Simulation summary

[LDA] TiRuRhAl (F-43m): density of states within about 0.2 eV of the Fermi level = 0.070 states/eV per atom, shear modulus (Hill average) = 131.3 GPa, Young's modulus (Hill average) = 333.8 GPa, elastic constant C11 = 432.8 GPa, elastic constant C12 = 147.6 GPa, elastic constant C44 = 124.3 GPa
[r2SCAN+rVV10] full-Heusler MnCo2Al, +0.8% biaxial strain in the (001) plane: density of states within about 0.2 eV of the Fermi level = 0.574 states/eV per atom, mean Fermi velocity = 1.873 10⁵ m/s, spin polarisation near the Fermi level = 30.90 %, largest spin moment on one atom = 2.911 μB, energy relative to the unstrained cell = 1.248 meV/atom, mean in-plane stress, positive in tension = 2.224 GPa
[PBEsol] CaTaIr2Al (I-4m2): density of states within about 0.2 eV of the Fermi level = 0.650 states/eV per atom, shear modulus (Hill average) = 39.58 GPa, Young's modulus (Hill average) = 109.1 GPa, elastic constant C11 = 177.5 GPa, elastic constant C12 = 125.2 GPa, elastic constant C13 = 126.3 GPa
[r2SCAN+D3(BJ)-ATM] TaVMo2 (Cmmm): density of states within about 0.2 eV of the Fermi level = 0.747 states/eV per atom, mean Fermi velocity = 5.421 10⁵ m/s
[HISS] TaNbRu4Pt2 (I4/mmm): density of states within about 0.2 eV of the Fermi level = 0.392 states/eV per atom
[LDA] Zr2S2SeTe (P3m1): density of states within about 0.2 eV of the Fermi level = 0.226 states/eV per atom
[r²SCAN] NbPd (Pmma), on the lattice of VPd: density of states within about 0.2 eV of the Fermi level = 0.743 states/eV per atom, mean Fermi velocity = 4.606 10⁵ m/s
[r²SCAN] C49 TiSi2 (Cmcm), +3% uniaxial strain along [001]: density of states within about 0.2 eV of the Fermi level = 0.256 states/eV per atom, energy relative to the unstrained cell = 10.99 meV/atom, uniaxial stress, positive in tension = 8.121 GPa
[r2SCAN+rVV10] HfNi6Al (P-6m2), on the lattice of HfNi6Sn: density of states within about 0.2 eV of the Fermi level = 0.996 states/eV per atom
[BLYP] Zr6Nb (R-3): density of states within about 0.2 eV of the Fermi level = 1.408 states/eV per atom
[r²SCAN] Nb2RuN (P-6m2): density of states within about 0.2 eV of the Fermi level = 0.958 states/eV per atom, mean Fermi velocity = 2.843 10⁵ m/s, Drude plasma energy (mean over directions) = 4.586 eV, Drude plasma energy (in the basal plane) = 5.189 eV, Drude plasma energy (along c) = 3.040 eV, resistivity times mean free path, ρλ (mean over directions) = 7.852 10⁻¹⁶ Ω m²
[HSE06] A15 V3Ge (Pm-3n), +1.2% shear strain between [001] and [110]: density of states within about 0.2 eV of the Fermi level = 0.967 states/eV per atom, energy relative to the unstrained cell = -0.348 meV/atom, shear stress = 0.209 GPa
[r²SCAN] La4AuGa (P4/mmm): density of states within about 0.2 eV of the Fermi level = 1.126 states/eV per atom, Drude plasma energy (mean over directions) = 3.569 eV, Drude plasma energy (in the basal plane) = 3.867 eV, Drude plasma energy (along c) = 2.882 eV, resistivity times mean free path, ρλ (mean over directions) = 14.46 10⁻¹⁶ Ω m², resistivity times mean free path, ρλ (in the basal plane) = 12.42 10⁻¹⁶ Ω m²
[HSE06] YGaSi2 (P4/mmm): density of states within about 0.2 eV of the Fermi level = 0.359 states/eV per atom
[AM05] CuZnGe (F-43m), on the lattice of AuZnGe: density of states within about 0.2 eV of the Fermi level = 0.361 states/eV per atom, mean Fermi velocity = 10.20 10⁵ m/s
[AM05] Ta2W2CN3 (Pmm2): density of states within about 0.2 eV of the Fermi level = 0.307 states/eV per atom
[HISS] IrPdSi2 (Pmc2_1): density of states within about 0.2 eV of the Fermi level = 0.128 states/eV per atom
[PBEsol] LaPdGe2Si (I4mm): density of states within about 0.2 eV of the Fermi level = 0.263 states/eV per atom, shear modulus (Hill average) = 47.30 GPa, Young's modulus (Hill average) = 123.5 GPa, elastic constant C11 = 162.7 GPa, elastic constant C12 = 77.36 GPa, elastic constant C13 = 80.88 GPa
[HSEsol] HfTi2Si6 (C222): density of states within about 0.2 eV of the Fermi level = 0.308 states/eV per atom
[HSE06] BaSrCaFeSe6 (F-43m): density of states within about 0.2 eV of the Fermi level = 0.458 states/eV per atom, spin polarisation near the Fermi level = 16.49 %, largest spin moment on one atom = 3.546 μB
[HISS] Ti2V3Mn (R-3m): density of states within about 0.2 eV of the Fermi level = 0.768 states/eV per atom
[BEEF-vdW] Ir5Ni (P4/mmm): density of states within about 0.2 eV of the Fermi level = 1.146 states/eV per atom
[LDA] CaZnCN (P4/nmm): density of states within about 0.2 eV of the Fermi level = 0.234 states/eV per atom
[r²SCAN] ZrNi2Si2 (I4/mmm), -2.25% biaxial strain in the (110) plane: density of states within about 0.2 eV of the Fermi level = 0.530 states/eV per atom, energy relative to the unstrained cell = 14.55 meV/atom, mean in-plane stress, positive in tension = -7.664 GPa
[HSE12s] LuIrSi3 (I4mm): density of states within about 0.2 eV of the Fermi level = 0.198 states/eV per atom
[SCAN] MoNbNi (Ima2): density of states within about 0.2 eV of the Fermi level = 0.841 states/eV per atom
[WC] W2IrPt (P4/mmm): density of states within about 0.2 eV of the Fermi level = 0.579 states/eV per atom, mean Fermi velocity = 4.804 10⁵ m/s
[r²SCAN] TaNiAl (Imma), on the lattice of TaAgAl: density of states within about 0.2 eV of the Fermi level = 1.039 states/eV per atom
[HSE06] Ta2Mn (I4/mmm): density of states within about 0.2 eV of the Fermi level = 0.255 states/eV per atom, mean Fermi velocity = 8.002 10⁵ m/s, shear modulus (Hill average) = 134.5 GPa, Young's modulus (Hill average) = 339.0 GPa, elastic constant C11 = 452.8 GPa, elastic constant C12 = 108.8 GPa
[HSE06] LaCo (R-3m): density of states within about 0.2 eV of the Fermi level = 0.686 states/eV per atom, mean Fermi velocity = 2.338 10⁵ m/s
[HSE06] V2SiMoC4 (P3m1), -1.5% biaxial strain in the (0001) plane: density of states within about 0.2 eV of the Fermi level = 0.280 states/eV per atom, energy relative to the unstrained cell = 5.235 meV/atom, mean in-plane stress, positive in tension = -4.925 GPa
[r²SCAN] Cd3Cu (Pmm2), on the lattice of Ag3Cu: density of states within about 0.2 eV of the Fermi level = 0.217 states/eV per atom, Drude plasma energy (mean over directions) = 8.821 eV, resistivity times mean free path, ρλ (mean over directions) = 9.576 10⁻¹⁶ Ω m²